First-principles data

r2SCAN+rVV10 predicts that CrHf4NbN6 (P-3m1) (-1.2% uniaxial strain along [0001]) has an electronic DOS in a window of about ±0.4 eV centered on the Fermi energy of 0.292 states/eV per atom, a spin polarization around the Fermi energy of -6.63 % and a highest spin moment of any atom of 2.085 μB.
LAK predicts that Mo$_{6}$C$_{5}$ (C2/m) has an electronic DOS in a window of about ±0.4 eV centered on the Fermi energy of 0.576 states/eV per atom.
DFT-PBEsol gives FeNbAs$_{2}$Cl$_{2}$ (P-6m2) (spin-unpolarized) an electronic DOS in a window of about ±0.4 eV centered on the Fermi energy of 0.561 states/eV per atom.
DFT-r2SCAN predicts that Ta2Mo2Ge3Si5 (Amm2) has an electronic DOS in a window of about ±0.4 eV centered on the Fermi energy of 0.268 states/eV per atom.
DFT (LDA) predicts that RbVMnO$_{6}$ (Imma) has an electronic DOS in a window of about ±0.4 eV centered on the Fermi energy of 0.426 states/eV per atom, a spin polarization around the Fermi energy of 74.51 % and a highest spin moment of any atom of 0.813 μB.
DFT-PBEsol predicts that cementite-type Co$_{3}$C ([100] axis strained uniaxially by -2.4%) has an electronic DOS in a window of about ±0.4 eV centered on the Fermi energy of 1.105 states/eV per atom, a spin polarization around the Fermi energy of -47.82 %, a highest spin moment of any atom of 0.987 μB, an energy relative to the unstrained structure of 5.443 meV per atom and a σ (uniaxial, tension positive) of -8.350 GPa.
In experiments on unstrained Cr2As (Cu2Sb type, P4/nmm), the ordered moment is 0.4 μB (for Cr, site M(I)). DFT-PBE gives Cr$_{2}$As (P4/nmm) (+2% biaxial strain parallel to (001)) (remark: doubtful) an electronic DOS in a window of about ±0.4 eV centered on the Fermi energy of 0.988 states/eV per atom and a highest spin moment of any atom of 1.519 μB.
DFT-PBEsol gives VNb$_{2}$TaO$_{8}$ (P2/m) (-1% biaxial strain parallel to (100)) an electronic DOS in a window of about ±0.4 eV centered on the Fermi energy of 0.444 states/eV per atom, a spin polarization around the Fermi energy of 33.29 %, a highest spin moment of any atom of 1.691 μB, an energy relative to the unstrained structure of 1.482 meV per atom and a mean in-plane stress (negative in compression) of -2.160 GPa.
WC gives HfCr2 (P63/mmc) an electronic DOS in a window of about ±0.4 eV centered on the Fermi energy of 0.844 states/eV per atom.
DFT (LDA) predicts that NiAuAg$_{6}$In$_{4}$ (Cm) ((010) in-plane biaxial strain of +2%, no out-of-plane cell relaxation) has an electronic DOS in a window of about ±0.4 eV centered on the Fermi energy of 0.374 states/eV per atom.
DFT-PBE predicts that NbMnFe$_{4}$ (P-6m2) ((0001) in-plane biaxial strain of +3%, no out-of-plane cell relaxation) has an electronic DOS in a window of about ±0.4 eV centered on the Fermi energy of 0.941 states/eV per atom, a spin polarization around the Fermi energy of 1.58 %, a highest spin moment of any atom of 3.406 μB, an energy relative to the unstrained structure of 23.68 meV per atom and a mean in-plane stress (negative in compression) of 9.813 GPa.
revTPSS predicts that CP2 (Pa-3) has an electronic DOS in a window of about ±0.4 eV centered on the Fermi energy of 0.415 states/eV per atom.
DFT-r2SCAN predicts that Se$_{3}$O$_{4}$ (Pmmm) has an electronic DOS in a window of about ±0.4 eV centered on the Fermi energy of 0.150 states/eV per atom.
LDA (VWN) predicts that Au$_{3}$AgSn$_{4}$ (Pmma) has an electronic DOS in a window of about ±0.4 eV centered on the Fermi energy of 0.369 states/eV per atom.
DFT-PBE gives Ta$_{5}$NbN$_{6}$ (Cm) ([010] axis strained uniaxially by -3%) (remark: doubtful) an electronic DOS in a window of about ±0.4 eV centered on the Fermi energy of 0.111 states/eV per atom.
DFT (LDA) predicts that Ag$_{3}$Al$_{3}$N$_{2}$F$_{6}$ (P-4m2) (P = 8 GPa) has an electronic DOS in a window of about ±0.4 eV centered on the Fermi energy of 0.176 states/eV per atom.